DFT results

Compound	Case	Method	Remark	Result
gaseous MoHCl2	name: dichlorohydridomolybdenum	binary-encounter-Bethe (BEB) theory on Hartree-Fock orbitals with an ωB97M-V threshold	not checked against measurements; Hartree-Fock's electronic state may differ from DFT's	ionization rate constant Kiz for Maxwellian electrons at Te = 2 eV 2.2e-16 m³/s; ionization rate constant Kiz for Maxwellian electrons at Te = 3 eV 2e-15 m³/s; ionization rate constant Kiz for Maxwellian electrons at Te = 5 eV 1.4e-14 m³/s; ionization rate constant Kiz for Maxwellian electrons at Te = 10 eV 7.8e-14 m³/s
amorphous hydrogenated silicon nitride (SiN:H) with 20 atomic percent hydrogen (simulation cell Si₄₄N₆₂H₂₆)	reaction Si-N + CH3OH → Si-OCH3 + H-N of one molecule with one Si-N bond, at one 1.79 Å bond picked for a low transition state, with the attacked Si bonded to 1 H and 3 N, and the leaving N to 1 H and 2 Si at angles of 119° and 126° to the bond	r²SCAN+rVV10	barely checked against measurements; the glass is a bond-switching model; probably about 0.2 eV too low, to judge by coupled cluster on molecules; includes a lasting rearrangement of the glass	TS energy (relative to the isolated molecule and bare glass) 0.08 eV
gaseous GaCl3(OH2)	name: aquatrichlorogallium	B2GP-PLYP-D3(BJ)//ωB97X-D3(BJ)	not checked against measurements	vertical IE 11.20 eV; adiabatic ionization energy (AIE) 10.43 eV; E(neutral) − E(anion) with both at the neutral equilibrium geometry 0.17 eV; adiabatic electron affinity (anion is a weakly bound complex of fragments) 1.46 eV; anion VDE (anion is a weakly bound complex of fragments) 3.57 eV
gaseous Sn(allyl)2⁺	doublet, rearranged, cation of: bis(allyl)tin	ωB97X-D3(BJ)	-	charge on the Sn atom from Hirshfeld population analysis (HPA) 0.51 e; Hirshfeld spin population on the Sn atom 0.16